Simulation summary

With rev-vdW-DF2, we obtain for the reaction AlH3(N(CH3)3)* → AlH3* + N(CH3)3* on Ru(0001) precovered with 2.5 acac per nm² (1.59 nm² cell, acac: acetylacetonate) (remark: this method missed its lab check on clean surfaces' barriers; the barrier may be too high, as the path starts above the reactants' lowest state; only an estimate, as no saddle converged; the clean surface's cell may differ in width) a change in transition-state energy from the clean surface, with both energies relative to the gas of 1.64 eV.

Calculations on the reaction Al(CH3)2Cl* → Al(CH3)Cl* + CH3* on Al/Ni-terminated NiAl(110) precovered with 2.4 dmap per nm² (1.64 nm² cell, dmap: 1-dimethylamino-2-propoxide) with rev-vdW-DF2 (remark: this method missed its lab check on clean surfaces' barriers; the layer has a lower arrangement that the search missed; the barrier may be too high, as the path starts above the reactants' lowest state; the layer rearranges into a higher form than its reference, and a lower one may exist; the clean surface's cell may differ in width) yield a change in transition-state energy from the clean surface, with both energies relative to the gas of 0.57 eV.

With r2SCAN+rVV10//rev-vdW-DF2, we obtain for the reaction Rh(EtCp)(cod)* → Rh(EtCp)* + cod* on Rh(211) precovered with 11.2 H per nm² (1.78 nm² cell, cod: 1,5-cyclooctadiene) (remark: the same calculation in rev-vdW-DF2 missed its lab check on clean surfaces' barriers; the barrier may be too high, as the path starts above the reactants' lowest state; a lower path, on which other bonds change too, may exist; the clean surface was searched harder than the layer; DFT didn't follow the whole path; the slab's lower magnetic state isn't used; the clean surface's value is doubtful; it binds differently on the clean surface) a change in transition-state energy from the clean surface, with both energies relative to the gas of 1.93 eV.

With r2SCAN+rVV10//rev-vdW-DF2, we obtain for the reaction Ir(cod)(Cp)* → Ir(Cp)* + cod* on Ir(211) precovered with 7.7 O per nm² (1.82 nm² cell, cod: 1,5-cyclooctadiene) (remark: the same calculation in rev-vdW-DF2 missed its lab check on clean surfaces' barriers; the clean surface was searched harder than the layer; it binds differently on the clean surface; the clean surface's value is doubtful) a change in transition-state energy from the clean surface, with both energies relative to the gas of -1.13 eV.

Calculations on SiH4(ads) → SiH3(ads) + H(ads) on Si-terminated PtSi(011), axes b < a < c, at an Cl precoverage of 6.3 nm⁻² (1.58 nm² surface supercell) with rev-vdW-DF2 (remark: this method missed its lab check on clean surfaces' barriers; the surface itself rearranges; it binds differently on the clean surface) yield a change in transition-state energy from the clean surface, with both energies relative to the gas of 0.06 eV.

With rev-vdW-DF2, we obtain for the reaction Mo((CH3)3CN)2Cl2* → Mo((CH3)3CN)2Cl* + Cl* on Mo(110) precovered with 5.7 CH3 per nm² (1.75 nm² surface supercell) (remark: this method missed its lab check on clean surfaces' barriers; the saddle has no imaginary mode on a rigid slab; the clean surface's value is doubtful) a change in transition-state energy from the clean surface, with both energies relative to the gas of 3.17 eV.

Calculations on the splitting of surface-bound HCO into adsorbed CH and one oxygen adatom on the silicon-terminated (110) face of Mo3Si precovered with 11.1 carbon atoms per square nanometer (1.35 nm² surface supercell) with rev-vdW-DF2 (remark: this method missed its lab check on clean surfaces' barriers; the layer has a lower arrangement that the search missed; the surface itself rearranges; counts from the reactant's rearranged layer; may include a further rebuilding of the surface) yield a change in transition-state energy from the clean surface, with both energies relative to the gas of -0.03 eV.

Calculations on the reaction Cu(P(CH3)3)(acac)* + H* → Cu(P(CH3)3)* + Hacac* on Al-terminated θ-CuAl2(001) precovered with 16.4 H per nm² (1.83 nm² cell, Hacac: acetylacetone (enol), acac: acetylacetonate) with rev-vdW-DF2 (remark: this method missed its lab check on clean surfaces' barriers; the barrier may be far too high, as the path may not begin at the reactant's lowest pose; the surface itself rearranges; the layer rearranges into a higher form than its reference, and a lower one may exist; may include a further rebuilding of the surface; the clean surface was searched harder than the layer; only an estimate, as no saddle converged; the clean surface's cell may differ in width; the clean surface's value is doubtful) yield a change in transition-state energy from the clean surface, with both energies relative to the gas of 1.95 eV.

With RPBE//rev-vdW-DF2, we obtain for the reaction Ni(CH2CHCH2)(Cp)* → Ni(CH2CCH2)(Cp)* + H* on Si-terminated NiSi2(111) precovered with 7.8 Cl per nm² (1.15 nm² surface supercell) (remark: the surface itself rearranges; the layer rearranges into a higher form than its reference, and a lower one may exist; it binds differently on the clean surface; the clean surface's value is doubtful) a change in transition-state energy from the clean surface, with both energies relative to the gas of 3.69 eV.

Calculations on AlI3* → AlI2* + I* on Al/Sc-terminated Al3Sc(111) with 4.3 preadsorbed N(CH3)2 per nm² (1.16 nm² surface supercell) with r2SCAN+rVV10//rev-vdW-DF2 (remark: the same calculation in rev-vdW-DF2 missed its lab check on clean surfaces' barriers; the layer rearranges into a higher form than its reference, and a lower one may exist; it binds differently on the clean surface) yield a change in transition-state energy from the clean surface, with both energies relative to the gas of 2.45 eV.

With RPBE//rev-vdW-DF2, we obtain for Al(CH3)2Cl(ad) → Al(CH3)2(ad) + Cl(ad) on Al/Ir-terminated IrAl(110) precovered with 9.8 × 10¹⁴ F atoms/cm² (1.02 nm² surface supercell) (remark: the layer has a lower arrangement that the search missed; the saddle has no imaginary mode on a rigid slab; the surface itself rearranges; the layer rearranges into a higher form than its reference, and a lower one may exist; the search may have missed a lower arrangement of the layer; may include a further rebuilding of the surface; it binds differently on the clean surface; the clean surface's value is doubtful) a change in transition-state energy from the clean surface, with both energies relative to the gas of -0.56 eV.

With r2SCAN+rVV10//rev-vdW-DF2, we obtain for NiCl2(ad) → NiCl(ad) + Cl(ad) on Ni/Si-terminated NiSi(111) precovered with 5.2 × 10¹⁴ I atoms/cm² (1.16 nm² surface supercell) (remark: the same calculation in rev-vdW-DF2 missed its lab check on clean surfaces' barriers; the barrier may be too high, as the path starts above the reactants' lowest state; the saddle has no imaginary mode on a rigid slab; the layer rearranges into a higher form than its reference, and a lower one may exist; the saddle is mainly another motion than the bond's breaking) a change in transition-state energy from the clean surface, with both energies relative to the gas of 1.56 eV.

With optB88-vdW//rev-vdW-DF2, we obtain for the reaction SiH3N(CH3)2* → SiH2N(CH3)2* + H* on Si-terminated CoSi2(111) precovered with 3.6 CO per nm² (1.12 nm² cell) (remark: the same calculation in rev-vdW-DF2 missed its lab check on clean surfaces' barriers; the clean surface was searched harder than the layer; the clean surface's value is doubtful) a change in transition-state energy from the clean surface, with both energies relative to the gas of 0.15 eV.

With optB88-vdW//rev-vdW-DF2, we obtain for the elementary step SiH4* → SiH3* + H* on the Co/Si-terminated CoSi(100) surface precovered by 3.2 Me-amd nm⁻² (1.56 nm² cell, Me-amd: N,N'-dimethylacetamidinate) (remark: the same calculation in rev-vdW-DF2 missed its lab check on clean surfaces' barriers; the layer has a lower arrangement that the search missed; the clean surface's cell may differ in width; the clean surface's value is doubtful) a change in transition-state energy from the clean surface, with both energies relative to the gas of 0.42 eV.